DFT results

[r²SCAN+U] alpha-NaVO3 [C2/c]: bulk modulus K = 37 GPa
[r2SCAN] strontium beryllium zinc phosphide (Sr2BeZn3P4) [P-3m1], (02-21) face: valence band maximum below the vacuum level = 3.75 eV
[r²SCAN+rVV10] Os-In-Ga-Al compound OsInGaAl [Pmn21]: mass density = 8.68 g/cm^3, E_compound − E_competing phases = 82 meV per atom, atomisation energy per atom = 4.75 eV/atom
[r2SCAN] Eu-Co compound EuCo5 [Pnma]: shear modulus = 41 GPa, Young's modulus of elasticity = 110 GPa